Computed values

VNb7 (space group P4/mmm, No. 123) | PET-OMat-S (machine-learned potential) | lowest optical phonon frequency at Γ (imaginary shown as negative) 94.45 cm-1
Sr2Rh3Pt (space group R-3m), at 2.5 GPa | r2SCAN meta-GGA | electronic DOS in a window of about ±0.2 eV centered on the Fermi energy 0.804 states/eV per atom
BeMg3S2Se2 (space group R3m, No. 160) | r2SCAN meta-GGA | computed VBM–CBM gap 3.18 eV
hafnium nitride (HfN) (space group P-62m, No. 189), (0001)-plane biaxial strain: -1.5% | DFT (PBEsol) | E_strained − E_unstrained 9.363 meV atom⁻¹ | average in-plane stress (tensile positive) -7.796 GPa
CsMg2Cd2As3 (space group P-4m2) | HSE06 hybrid DFT | C33 39.44 GPa | C44 9.71 GPa | ν (Hill average) 0.250 | longitudinal sound velocity vl (polycrystalline) 3.282 km/s | speed of sound (shear waves, polycrystal) 1.896 km/s | Debye characteristic temperature from elastic data 207.2 K
Ba3Mg2Cu2Sb4 (space group P-3m1, No. 164) | vdW-DF3-opt2 | lowest optical phonon frequency at Γ (imaginary shown as negative) 39.75 cm-1
NbV2W9 (space group Immm, No. 71) | HSE12s | electronic DOS in a window of about ±0.4 eV centered on the Fermi energy 0.357 states/eV per atom
In4NPAs2 (space group P3m1, No. 156) | DFT (PBEsol) | V/N 24.1 A^3/atom
ordered Ta0.5Nb0.5Ir3 (space group P-6m2, No. 187) | DFT (PBEsol) | V/N 14.6 A^3/atom
ordered Mg0.5Hg0.5S0.25Se0.75 (space group R3m, No. 160), -0.75% uniaxial deformation along [1-100] | PET-OMAD-S (machine-learned potential) | E_strained − E_unstrained 0.181 meV atom⁻¹ | longitudinal stress in uniaxial tension (+) or compression (−) -0.286 GPa
TiRuPt2Si5 (space group P3m1) | PET-OMat-S (machine-learned potential) | lowest optical phonon frequency at Γ (imaginary shown as negative) 54.57 cm-1
red lead (Pb3O4) (space group Pbam, No. 55), (001)-plane biaxial strain: +1% | HSE12s | effective mass of electrons 0.48 m₀
Ni8Si (space group I4/mmm, No. 139) | DFT (PBEsol) | magnetization M 0.27 Bohr magnetons per atom
ZrSiS4 (space group I41/amd), at 1 GPa | rSCAN | computed VBM–CBM gap 1.90 eV
Y2SiSe (space group R-3m, No. 166) | DFT (PBEsol) | K0 73 GPa
ZrV2C2 (space group Immm, No. 71) | MS-B86bl | formation energy -0.68 eV/atom